Simulation summary

Task: estimate the r²SCAN result for Cu3(P2O7)2 (space group P21/c, monoclinic).
Answer: shear modulus 34.4 GPa, Young's modulus 79.5 GPa, Poisson ratio 0.15, density 3.47 g/cm³, hydrostatic bulk modulus 35.0 GPa and universal anisotropy index 0.90

Q: What does r²SCAN give for GdMn12 (space group Imm2)?
A: The shear modulus is 60.0 GPa, the Young's modulus is 138 GPa, the Poisson ratio is 0.15, the density is 6.49 g/cm³, the hydrostatic bulk modulus is 65.8 GPa and the universal anisotropy index is 0.33.

Q: What does r²SCAN give for BaGaAl3 (space group I4mm)?
A: The shear modulus is 40.8 GPa, the Young's modulus is 98.4 GPa, the Poisson ratio is 0.20, the density is 4.16 g/cm³, the hydrostatic bulk modulus is 55.4 GPa and the universal anisotropy index is 0.04.

Task: estimate the r²SCAN result for Ti2ZnIn (space group P4/mmm, tetragonal).
Answer: shear modulus 65.7 GPa, Young's modulus 163 GPa, Poisson ratio 0.24, density 6.60 g/cm³, hydrostatic bulk modulus 105 GPa and universal anisotropy index 1.1

Q: What does r²SCAN give for Li4P4O8N4H4·4H2O (space group P-1, triclinic)?
A: The shear modulus is 21.2 GPa, the Young's modulus is 53.2 GPa, the Poisson ratio is 0.25, the density is 1.99 g/cm³, the hydrostatic bulk modulus is 34.8 GPa and the universal anisotropy index is 0.67.

Task: estimate the r²SCAN+rVV10 result for C12H16CdK2N12O16 (space group C2/m, monoclinic).
Answer: shear modulus 9.4 GPa, Young's modulus 25.8 GPa, Poisson ratio 0.36, density 2.26 g/cm³, hydrostatic bulk modulus 25.3 GPa and universal anisotropy index 16

Q: What does r²SCAN give for Zn2GeS4 (space group I-42m)?
A: The shear modulus is 27.5 GPa, the Young's modulus is 69.1 GPa, the Poisson ratio is 0.26, the density is 3.70 g/cm³, the hydrostatic bulk modulus is 47.1 GPa and the universal anisotropy index is 1.2.

Q: What does r²SCAN give for LaMg2Ni2 (space group I4/mmm)?
A: The shear modulus is 19.5 GPa, the Young's modulus is 53.2 GPa, the Poisson ratio is 0.37, the density is 5.20 g/cm³, the hydrostatic bulk modulus is 66.9 GPa and the universal anisotropy index is 0.35.

Q: What does r²SCAN+U give for Mg3ZnV8O16 (space group C2)?
A: The shear modulus is 71.0 GPa, the Young's modulus is 188 GPa, the Poisson ratio is 0.33, the density is 4.45 g/cm³, the hydrostatic bulk modulus is 179 GPa and the universal anisotropy index is 0.32.

Task: estimate the r²SCAN result for Pd5BiTe (space group P4/mmm, tetragonal).
Answer: shear modulus 19.2 GPa, Young's modulus 54.9 GPa, Poisson ratio 0.43, density 11.2 g/cm³, hydrostatic bulk modulus 125 GPa and universal anisotropy index 3.3

Q: What does r²SCAN give for CaHfO3 (space group P4mm, tetragonal)?
A: The shear modulus is 36.9 GPa, the Young's modulus is 102 GPa, the Poisson ratio is 0.38, the density is 6.40 g/cm³, the hydrostatic bulk modulus is 140 GPa and the universal anisotropy index is 7.0.

Q: What does r²SCAN give for Sc4CoCu3 (space group P4/mmm, tetragonal)?
A: The shear modulus is 47.0 GPa, the Young's modulus is 121 GPa, the Poisson ratio is 0.29, the density is 5.36 g/cm³, the hydrostatic bulk modulus is 96.5 GPa and the universal anisotropy index is 0.07.